DFT results

formula; space group; functional; result
Ga2GeTe4; I-4; r2SCAN+rVV10; "field gradient Vzz (Ge) 1.61 ×10²¹ V/m²; field gradient's asymmetry (Ge) 0.00; quadrupole coupling size (Ge) 7.62 MHz; highest NQR line (Ge) 1.27 MHz; field gradient Vzz (Te) -25.8 ×10²¹ V/m²; field gradient's asymmetry (Te) 0.59"
CaPb2SnCl8; P2/m; r2SCAN+rVV10; "field gradient Vzz (Sn) 3.23 ×10²¹ V/m²; field gradient's asymmetry (Sn) 0.31"
MnPdCu4; C2/m; r²SCAN; "field gradient Vzz (Mn) -1.26 ×10²¹ V/m²; field gradient's asymmetry (Mn) 0.24; quadrupole coupling size (Mn) 10.1 MHz; highest NQR line (Mn) 2.98 MHz; field gradient Vzz (Pd) 3.81 ×10²¹ V/m²; field gradient's asymmetry (Pd) 0.62"
SrPt3Al5; Cmcm; r²SCAN; "field gradient Vzz (Sr) 1.55 ×10²¹ V/m²; field gradient's asymmetry (Sr) 0.36; quadrupole coupling size (Sr) 11.4 MHz; highest NQR line (Sr) 1.88 MHz"
YCo2Sb2; P4/nmm; r²SCAN; "field gradient Vzz (Y) 0.52 ×10²¹ V/m²; field gradient's asymmetry (Y) 0.00"
Au8InSb4; P-1; r²SCAN; "field gradient Vzz (In) -14.8 ×10²¹ V/m²; field gradient's asymmetry (In) 0.64; quadrupole coupling size (In) 275 MHz; highest NQR line (In) 44.4 MHz"
InI3; C2/c; r2SCAN+rVV10; "field gradient Vzz (In) -12.1 ×10²¹ V/m²; field gradient's asymmetry (In) 0.88; quadrupole coupling size (In) 225 MHz; highest NQR line (In) 35.1 MHz"
Y2Cu2Al; P4/mbm; r²SCAN; "field gradient Vzz (Y) 2.45 ×10²¹ V/m²; field gradient's asymmetry (Y) 0.02; field gradient Vzz (Cu) 5.33 ×10²¹ V/m²; field gradient's asymmetry (Cu) 0.13; quadrupole coupling size (Cu) 28.3 MHz; highest NQR line (Cu) 14.2 MHz"